DFT results

crystal	symmetry	functional	result
Sc-Sn compound Sc2Sn	P6_3/mmc, #194	r2SCAN-L	average volume per atom 22 A^3/atom
ordered Ta1.5Nb2.5Al0.5Ga0.5Ge	P1, #1	PET-MAD-S 1.6 (machine-learned potential)	average volume per atom 17 A^3/atom
Ta-Rh compound Ta5Rh	P4/mmm, #123	r2SCAN	ρ × λ parallel to the c axis 18.21 10⁻¹⁶ Ω m²
Li4CuAsBrCl	Imm2, #44	GW (G₀W₀@r2SCAN)	theoretical direct gap Eg,dir 2.143 eV